Calculated properties

1. AlH3(N(CH3)3) on Mo(110) with an I precoverage of 5.3 nm⁻², lateral cell area: 1.12 nm²: rev-vdW-DF2 (remark: it may split as it lands) shortest bond from adsorbate Al to surface Mo 2.61 Å, shortest bond from adsorbate H to surface Mo 1.83 Å, Al-N bond length within the adsorbate 2.04 Å, C-N bond length within the adsorbate 1.49 Å, longest Al-H bond length within the adsorbate 1.78 Å